DFT results

With r²SCAN, we obtain for Cs2AgAuTe2 (space group P-6m2) a density of 6.125 g cm⁻³, an average nearest-neighbor distance of 3.160 Å, a lattice constant a of 4.795 Å, a c-axis lattice parameter of 11.25 Å and a mean Cs-site bond distance (CN = 12) of 3.946 Å. Calculations on In$_4$Ga$_3$N$_7$ (space group No. 160) with r²SCAN yield a density of 6.605 g cm⁻³, an average nearest-neighbor distance of 2.025 Å, a lattice constant a of 3.380 Å, a c-axis lattice parameter of 58.45 Å and a mean N-site bond distance (CN = 4) of 2.078 Å.